Simulation summary

Within rev-vdW-DF2, an ordered monolayer of the carboxylic acid C19H38O2 (R-COOH → RCOO* + H*, R = octadecyl, H* on a surface anion) on bare AlN(10-10) (4.32 molecules per nm², 2 per cell) (remark: this kind of calculation missed its lab check; such tilts were far too large) is found to have a mean polar angle of the tail axes w.r.t. the surface normal of 39 °.
Within rev-vdW-DF2, an ordered monolayer of the thiol C11H25NS (R-SH → RS* + ½ H2, R = 11-aminoundecyl) on bare Pt(111) substrate (Γ = 4.28 molecules nm⁻², 2/cell) (remark: this kind of calculation missed its lab check; such tilts were far too large) is found to have a mean polar angle of the tail axes w.r.t. the surface normal of 40.5 °.
An ordered monolayer of the phosphonic acid C8H19O3P (R-PO(OH)2 → RPO3H* + ½ H2, R = octyl) on bare CoSi2(111), ending in a Si-Co-Si trilayer (Γ = 4.1 molecules nm⁻², 2/cell) was studied in rev-vdW-DF2 (remark: this kind of calculation missed its lab check; such tilts were far too large; a packing that reacted further is lower, so the layer may not last; a proton has passed between the heads, so the equation gives their average form; includes a rearrangement of the surface), where its mean polar angle of the tail axes w.r.t. the surface normal equals 43 °.
An ordered monolayer of the sulfonic acid C12H26O3S (R-SO3H → RSO3* + H*, R = dodecyl, H* on a surface anion) on unfunctionalized RuO2(110) (Γ = 5.1 molecules nm⁻², 2/cell) was studied in rev-vdW-DF2 (remark: this kind of calculation missed its lab check; r2SCAN+rVV10's magnetism here may be an artefact; such tilts were far too large; not every molecule is bonded to the surface; protons moved, so the layer isn't quite the equation's product; without spin, though the layer may be magnetic), where its mean polar angle of the tail axes w.r.t. the surface normal equals 23.5 °.
An ordered monolayer of the phosphonic acid C18H39O3P (R-PO(OH)2 → RPO3H* + H*, R = octadecyl, H* on a surface anion) on unfunctionalized GaN(10-10) (Γ = 2.43 molecules nm⁻², 2/cell) was studied in rev-vdW-DF2 (remark: this kind of calculation missed its lab check; such tilts were far too large; protons moved, so the layer isn't quite the equation's product), where its mean polar angle of the tail axes w.r.t. the surface normal equals 63.5 °.
An ordered monolayer of the phosphonic acid C6H2F5O3P (R-PO(OH)2 → RPO3H* + ½ H2, R = pentafluorophenyl) on unfunctionalized RuAl(110) (Γ = 3.99 molecules nm⁻², 2/cell) was studied in rev-vdW-DF2 (remark: this kind of calculation missed its lab check; r2SCAN+rVV10's magnetism here may be an artefact; such tilts were far too large), where its mean polar angle of the tail axes w.r.t. the surface normal equals 6 °.
An ordered monolayer of the carboxylic acid C7H5F9O2 (R-COOH → RCOO* + ½ H2, R = 1H,1H,2H,2H-perfluorohexyl) on bare NiAl(110) (2.47 molecules per nm², 2 per cell) was studied in rev-vdW-DF2 (remark: this kind of calculation missed its lab check; such tilts were far too large), where its mean polar angle of the tail axes w.r.t. the surface normal equals 61.5 °.
Within rev-vdW-DF2, an ordered monolayer of the carboxylic acid C7HF5O2 (R-COOH → RCOO* + ½ H2, R = pentafluorophenyl) on bare Ta(110) substrate (Γ = 3.72 molecules nm⁻², 2/cell) (remark: this kind of calculation missed its lab check; such tilts were far too large; a carboxylate has bent over, and binds through its carbon too) is found to have a mean polar angle of the tail axes w.r.t. the surface normal of 14.5 °.
An ordered monolayer of the alkyne C20H38 (R-C≡CH → RCC* + ½ H2, R = octadecyl) on bare Ag(111) substrate (Γ = 5.56 molecules nm⁻², 2/cell) was studied in rev-vdW-DF2 (remark: this kind of calculation missed its lab check; such tilts were far too large), where its mean polar angle of the tail axes w.r.t. the surface normal equals 18.5 °.
An ordered monolayer of C6H6O (R-OH → RO* + ½ H2, R = phenyl) on bare Rh(111) substrate (Γ = 4.6 molecules nm⁻², 2/cell) was studied in rev-vdW-DF2 (remark: this kind of calculation missed its lab check; such tilts were far too large), where its mean polar angle of the tail axes w.r.t. the surface normal equals 33.5 °.
An ordered monolayer of the sulfonic acid C6H6O3S (R-SO3H → RSO3* + ½ H2, R = phenyl) on bare Mo(110) substrate (Γ = 4.77 molecules nm⁻², 2/cell) was studied in rev-vdW-DF2 (remark: this kind of calculation missed its lab check; such tilts were far too large), where its mean polar angle of the tail axes w.r.t. the surface normal equals 4 °.
An ordered monolayer of the phosphonic acid C11H23O3P (R-PO(OH)2 → RPO3H* + ½ H2, R = undec-10-enyl) on bare Al(111) substrate (Γ = 4.15 molecules nm⁻², 2/cell) was studied in rev-vdW-DF2 (remark: this kind of calculation missed its lab check; such tilts were far too large), where its mean polar angle of the tail axes w.r.t. the surface normal equals 41.5 °.
An ordered monolayer of the silanetriol C6H3F5O3Si (O-H* + R-Si(OH)3 → O-Si(OH)2R* + H2O, R = pentafluorophenyl) on α-quartz SiO2(0001) with a surface concentration of geminal silanols of 9.7 × 10¹⁴ cm⁻² (Γ = 3.25 molecules nm⁻², 2/cell) was studied in rev-vdW-DF2 (remark: this kind of calculation missed its lab check; such tilts were far too large; the silanes aren't cross-linked; includes a rearrangement of the surface), where its mean polar angle of the tail axes w.r.t. the surface normal equals 41.5 °.
An ordered monolayer of the carboxylic acid C11H5F17O2 (R-COOH → RCOO* + H*, R = 1H,1H,2H,2H-perfluorodecyl, H* on a surface anion) on bare (1-102) surface of α-Al2O3 (Γ = 2.74 molecules nm⁻², 2/cell) was studied in rev-vdW-DF2 (remark: this kind of calculation missed its lab check; such tilts were far too large), where its mean polar angle of the tail axes w.r.t. the surface normal equals 49 °.
Within rev-vdW-DF2, an ordered monolayer of the phosphonic acid C6H7O3P (R-PO(OH)2 → RPO3H* + H*, R = phenyl, H* on a surface anion) on bare ZnO(10-10) in the wurtzite structure (Γ = 2.39 molecules nm⁻², 2/cell) (remark: this kind of calculation missed its lab check; such tilts were far too large; protons moved, so the layer isn't quite the equation's product) is found to have a mean polar angle of the tail axes w.r.t. the surface normal of 43.5 °.
Within rev-vdW-DF2, an ordered monolayer of the sulfonic acid C4H10O3S (R-SO3H → RSO3* + H*, R = butyl, H* on a surface anion) on bare tetragonal SrTiO3(001), TiO2-ended (Γ = 4.95 molecules nm⁻², 3/cell) (remark: this kind of calculation missed its lab check; such tilts were far too large) is found to have a mean polar angle of the tail axes w.r.t. the surface normal of 21.7 °.